First-principles data

With r²SCAN, we obtain for Mg2SSe in R-3m ((0001) biaxial strain, ε = -2%) a strain component in the direction normal to (0001) of 1.029 %.